Calculated properties

| Formula | Space group | Case | Method | Remark | Result |
|---|---|---|---|---|---|
| aminated monoclinic HfO₂(001) with 3.8 bridging NH₂ and 3.8 bridging OH per nm² | - | band of the Hf-N stretch of NH bonded to two Hf and Mo (mixed with the antisymmetric Hf-O stretch of OH bonded to two Hf; bend of OH bonded to two Hf and Mo; one mode per cell) at the reacting site after the step N-H* + MoO2Cl2 → N-MoO2Cl* + HCl, cell area 1.1 nm² | rev-vdW-DF2 | the product may have lower forms | mean length of the stretching bonds 2.167 Å |
| zincblende Si₀.₅Ge₀.₅ | F4̄3m | P dopant on a Ge site adjacent to the Si vacancy, an ordered alloy, charge +1, C3v symmetry, local vibrational mode: the only one, 2-fold degenerate | r2SCAN meta-GGA | - | harmonic wavenumber 436 cm-1; harmonic wavenumber (64-site cell, one k-point) 441 cm-1 |
| hexagonal lanthanum(III) oxide | P3̄m1 | Si dopant on a La site adjacent to H in an interstitial position, charge -2, C1 symmetry, local vibrational mode: the 2nd highest of 5 | r2SCAN meta-GGA | the structure may be metastable in r2SCAN | share of the mode's kinetic energy (on the defect's H) 0.92; share of the mode's kinetic energy (on an O 1.71 Å from the defect's Si) 0.02; angle of the motion from the c axis (for the defect's H) 69 degrees |
| c-boron nitride | - | S dopant on a N site adjacent to the N vacancy, lowest-energy structure on the migration pathway | DFT (PBEsol) | the pair may not be bound; not checked against measurements | lowest principal value of the elastic dipole (positive if it expands the crystal) (charge +2, Fermi level at the valence band top) 11.4 eV; middle principal value of the elastic dipole (positive if it expands the crystal) (charge +2, Fermi level at the valence band top) 23.8 eV; highest principal value of the elastic dipole (positive if it expands the crystal) (charge +2, Fermi level at the valence band top) 25.3 eV |
| diamond cubic silicon | Fd3̄m | substitutional Au impurity adjacent to a substitutional In impurity, charge 0, spin 1, about C3v symmetry, nucleus: Si with 4 Si at 2.35 to 2.36 Å, 5.93 Å from the atom with the most spin, mean of 6 alike | HSE06 hybrid DFT | the ground state is unsure; the isotropic part lacks core polarization | principal ²⁹Si hyperfine value (smallest in size) -5.96 MHz; principal ²⁹Si hyperfine value (middle in size) -6.18 MHz; principal ²⁹Si hyperfine value (largest in size) -12.4 MHz |
| Sn(NMe2)4 adsorbed on hydroxylated bixbyite In2O3(111), with 3.4 bridging OH per nm² | - | coverage 0.56 per nm², intact | r2SCAN+rVV10 | not checked against measurements; a bond of the surface opens | adsorption energy (negative if bound) -2.25 eV |
| cubic ordered Mg₀.₂₅Zn₀.₇₅Se | P4̄3m | Sb dopant on a Zn site, chemically ordered alloy, elemental reservoirs (Δμ_i = 0 for all species) | rev-vdW-DF2 with HSE06 band edges | not checked against measurements | formation energy with Fermi level in mid gap 2.28 eV; most stable charge with Fermi level in mid gap 1 e |
| an As vacancy near the interface of HfO2 on Ga-terminated GaAs(001) | - | 4.7 Å into the GaAs from interface 1, the upper cation-terminated (001) face of GaAs against HfO2, at a site bonded to 4 Ga, Fermi level at the VBM of GaAs, against grey As | HISS | one site in one model; not converged with the cell's size; not checked against measurements | formation energy (charge -1) 5.15 eV |